Calculated properties

According to HISS, an N vacancy with added O near the interface of SiO2 on the polar faces of GaN (1.3 Å from the SiO2/Ga-face GaN(0001) interface (interface 1), on the GaN side) (remark: one site in one model; shallow levels aren't counted; a charge that is stable in HSE06 wasn't tried in r2SCAN) has an equilibrium charge state with EF = E_VBM of GaN of 1 e and a stable charge q at the GaN conduction-band edge Fermi level position of -1 e. According to HSE06, an N vacancy near the interface of Si3N4 on the polar faces of GaN (GaN(0001)/a-Si3N4, Ga face, interface 1, 5.5 Å into a-Si3N4, site coordinated by 3 Si) (remark: one site in one model; shallow levels aren't counted; includes a wider rearrangement of the stack; the defect moves or rebonds away from this site) has an equilibrium charge state with EF = E_VBM of GaN of 1 e and a stable charge q at the GaN conduction-band edge Fermi level position of -1 e.